Simulation summary

Formula, Symmetry, Functional, Result
InAl2P2As, Imm2, PBE0, calculated E_gap 2.7 eV
Cs2AlH5, P4/mmm, SevenNet-l3i5 (machine-learned potential), volume 20 Å3/atom